Computed values

Calculations on Pd8CuCs15I16Cl32 (space group Cm, monoclinic) with HSEsol yield a density of 4.27 g/cm3 and an energy above the convex hull of competing phases of 24 meV per atom. With r²SCAN, we obtain for SnSrN2 (space group I-42d, tetragonal) a density of 5.72 g/cm3, an energy above the convex hull of competing phases of 0 meV per atom and an energy of cohesion of 4.15 eV/atom. With r²SCAN, we obtain for La4Si4O13 (space group P-1, triclinic) a density of 4.97 g/cm3, an energy above the convex hull of competing phases of 37 meV per atom and an energy of cohesion of 6.79 eV/atom. Calculations on RuCo3Ta2 (space group P63/mmc, hexagonal) with r²SCAN yield a density of 13.28 g/cm3, an energy above the convex hull of competing phases of 74 meV per atom, an energy of cohesion of 6.20 eV/atom and a density of states at the Fermi energy of 1.19 per eV per atom. Calculations on Ba4Au2Br (space group R-3m) with r2SCAN+rVV10 yield a density of 5.74 g/cm3, an energy above the convex hull of competing phases of 24 meV per atom, an energy of cohesion of 3.55 eV/atom and a density of states at the Fermi energy of 0.74 per eV per atom. Calculations on Mn4Fe(OH)10F9·2H2O (space group P1, triclinic) with r2SCAN+rVV10 yield a density of 2.79 g/cm3, an energy above the convex hull of competing phases of 72 meV per atom and an energy of cohesion of 4.02 eV/atom. With r²SCAN, we obtain for ordered Ga0.75Al1.25O3 (space group R3c, rhombohedral) a density of 4.99 g/cm3, an energy above the convex hull of competing phases of 15 meV per atom and an energy of cohesion of 5.86 eV/atom. Calculations on Be4N2S (space group Fd-3m) with r2SCAN+rVV10 yield a density of 2.68 g/cm3, an energy above the convex hull of competing phases of 72 meV per atom and an energy of cohesion of 5.21 eV/atom. With r²SCAN, we obtain for B3P (space group Pa-3, cubic) a density of 2.22 g/cm3, an energy above the convex hull of competing phases of 218 meV per atom and an energy of cohesion of 5.64 eV/atom. Calculations on RhLa2 (space group R-3m, rhombohedral) with r²SCAN yield a density of 6.55 g/cm3, an energy above the convex hull of competing phases of 16 meV per atom, an energy of cohesion of 5.03 eV/atom and a density of states at the Fermi energy of 0.91 per eV per atom. With r²SCAN, we obtain for Mo3TiN3 (space group Pm-3m, cubic) a density of 8.32 g/cm3, an energy above the convex hull of competing phases of 67 meV per atom, an energy of cohesion of 5.93 eV/atom and a density of states at the Fermi energy of 0.63 per eV per atom. With r²SCAN, we obtain for GaTm2SiSe4 (space group P-3m1, trigonal) a density of 5.85 g/cm3 and an energy above the convex hull of competing phases of 77 meV per atom. With r²SCAN, we obtain for Ti5HfN5 (space group C2/m, monoclinic) a density of 6.84 g/cm3, an energy above the convex hull of competing phases of 36 meV per atom, an energy of cohesion of 6.69 eV/atom and a density of states at the Fermi energy of 0.50 per eV per atom. Calculations on ordered Cd0.25Zn0.75Se (space group I-42m, tetragonal) with r2SCAN+rVV10 yield a density of 5.45 g/cm3, an energy above the convex hull of competing phases of 7 meV per atom and an energy of cohesion of 2.94 eV/atom. With r²SCAN, we obtain for Al3ZnY2 (space group Fmmm, orthorhombic) a density of 4.30 g/cm3, an energy above the convex hull of competing phases of 14 meV per atom, an energy of cohesion of 3.95 eV/atom and a density of states at the Fermi energy of 0.44 per eV per atom. Calculations on VSc2Te3 (space group P63/mcm, hexagonal) with r2SCAN+rVV10 yield a density of 5.90 g/cm3, an energy above the convex hull of competing phases of 112 meV per atom, an energy of cohesion of 4.57 eV/atom and a density of states at the Fermi energy of 0.59 per eV per atom. Calculations on PtCo (space group P4/nmm, tetragonal) with r²SCAN yield a density of 15.98 g/cm3, an energy above the convex hull of competing phases of 69 meV per atom, an energy of cohesion of 5.27 eV/atom and a density of states at the Fermi energy of 0.84 per eV per atom. Measurements on PtCo (phase not stated) find a density of 15.7 g/cm³ (X-ray density). With r²SCAN, we obtain for Pd3Co2Fe (space group P4/mmm, tetragonal) a density of 10.34 g/cm3, an energy above the convex hull of competing phases of 47 meV per atom, an energy of cohesion of 4.47 eV/atom and a density of states at the Fermi energy of 0.62 per eV per atom. With r²SCAN, we obtain for AlAgO2 (space group P63/mmc, hexagonal) a density of 6.29 g/cm3, an energy above the convex hull of competing phases of -59 meV per atom and an energy of cohesion of 5.22 eV/atom. Calculations on AlZn12Mg3OF31 (space group P1, triclinic) with r2SCAN+rVV10 yield a density of 4.71 g/cm3, an energy above the convex hull of competing phases of 22 meV per atom and an energy of cohesion of 4.14 eV/atom. With r²SCAN, we obtain for BeLa2GeO6 (space group R-3, rhombohedral) a density of 7.07 g/cm3, an energy above the convex hull of competing phases of 152 meV per atom and an energy of cohesion of 6.21 eV/atom. With r²SCAN, we obtain for Zr15Hf4ScLiO39 (space group P1, triclinic) a density of 6.49 g/cm3, an energy above the convex hull of competing phases of 37 meV per atom and an energy of cohesion of 7.44 eV/atom. With r²SCAN, we obtain for C16 Zr2Ni (space group I4/mcm) a density of 7.29 g/cm3, an energy above the convex hull of competing phases of -1 meV per atom, an energy of cohesion of 5.65 eV/atom and a density of states at the Fermi energy of 0.94 per eV per atom. Measurements on it find a density of 7.234 g/cm³ (single crystal, 293 K). With r²SCAN, we obtain for La2GaIrO6 (space group P21/c) a density of 8.57 g/cm3, an energy above the convex hull of competing phases of 41 meV per atom and an energy of cohesion of 6.06 eV/atom. Calculations on Ga2Sc2ZnO7 (space group P63mc, hexagonal) with r²SCAN yield a density of 5.05 g/cm3, an energy above the convex hull of competing phases of 42 meV per atom and an energy of cohesion of 5.66 eV/atom. Calculations on Zn19Ni10Ca (space group P4/m, tetragonal) with r²SCAN yield a density of 7.87 g/cm3, an energy of cohesion of 2.73 eV/atom and a density of states at the Fermi energy of 0.339 per eV per atom. Calculations on Ru4Pb3CaO14 (space group R-3m, rhombohedral) with r²SCAN yield a density of 7.90 g/cm3, an energy above the convex hull of competing phases of 7 meV per atom, an energy of cohesion of 4.83 eV/atom and a density of states at the Fermi energy of 0.38 per eV per atom. With r2SCAN+rVV10, we obtain for TaAuAg2Te4 (space group P-42m, tetragonal) a density of 7.31 g/cm3, an energy above the convex hull of competing phases of 4 meV per atom and an energy of cohesion of 3.73 eV/atom. Calculations on TiW8Si (space group Cmmm) with r²SCAN yield a density of 16.54 g/cm3, an energy above the convex hull of competing phases of 180 meV per atom, an energy of cohesion of 7.30 eV/atom and a density of states at the Fermi energy of 0.82 per eV per atom. With r²SCAN, we obtain for Zr5N6 (space group P-3m1, trigonal) a density of 6.64 g/cm3, an energy of cohesion of 6.99 eV/atom and a density of states at the Fermi energy of 0.148 per eV per atom. With r2SCAN+rVV10, we obtain for ordered Sn0.125Si0.875 (space group Cmcm, orthorhombic) a density of 3.05 g/cm3, an energy above the convex hull of competing phases of 72 meV per atom, an energy of cohesion of 4.58 eV/atom and a density of states at the Fermi energy of 0.13 per eV per atom. With r²SCAN, we obtain for Ta3Hg2C2 (space group R-3m) a density of 15.25 g/cm3, an energy above the convex hull of competing phases of 123 meV per atom, an energy of cohesion of 6.10 eV/atom and a density of states at the Fermi energy of 0.42 per eV per atom.